Calculated properties

r²SCAN+rVV10//rev-vdW-DF2 run on the reaction Ru(hfac)2(CO)* → Ru(hfac)2* + CO* on Ru(0001), hfac: hexafluoroacetylacetonate (remark: the same calculation in rev-vdW-DF2 missed its lab check; a much lower path may exist) finished: activation energy from the adsorbed reactant = 1.98 eV
rev-vdW-DF2 run on reaction MoO(acac)2* → Mo(acac)2* + O* on Mo(321), acac: acetylacetonate (remark: this method missed its lab check) finished: activation energy from the adsorbed reactant = 0.48 eV